GGA-PBEsol run on Mg3HfPd4 (P4/mmm), (110) surface, 11.5 Å film finished: work function = 4.15 eV
BEEF-vdW run on monoclinic Pb₄SnS₃Se₂(010) (Cm, #8), film 8.4 angstroms in thickness finished: ionization energy = 4.77 eV